Within GGA-PBEsol, Rb2PbO3 (Cmcm) (under uniaxial strain of -0.8% in the [100] direction) is found to have a longest Pb–X distance (X = first-shell neighbor) of 2.191 Å and a mean ε_trans of 0.164 %.

PbBr2 (Cmce) (biaxial ε∥ = -0.5%, (001) plane) was studied in rev-vdW-DF2, where its longest Pb–X distance (X = first-shell neighbor) equals 3.056 Å.

Within GGA-PBE, Pb2TiRuO6 (Pmm2) is found to have a longest Pb–X distance (X = first-shell neighbor) of 3.077 Å.

Pb3Se2Te (Immm) was studied in GGA-PBE, where its longest Pb–X distance (X = first-shell neighbor) equals 3.262 Å.

Within GGA-PBEsol, PbGeSSe (Pmn21) is found to have a longest Pb–X distance (X = first-shell neighbor) of 3.150 Å.

CaPbSn2O6 (Amm2) was studied in GGA-PBE, where its longest Pb–X distance (X = first-shell neighbor) equals 2.769 Å.

AuCuCd2Pb2 (F222) (under uniaxial strain of -1.5% in the [001] direction) was studied in GGA-PBE, where its longest Pb–X distance (X = first-shell neighbor) equals 3.882 Å.

Pb2HfTiO6 (Pmm2) (biaxial ε∥ = +1.6%, (001) plane) was studied in GGA-PBE, where its longest Pb–X distance (X = first-shell neighbor) equals 2.972 Å and its out-of-plane strain ε⊥ for the (001) orientation equals -2.162 %.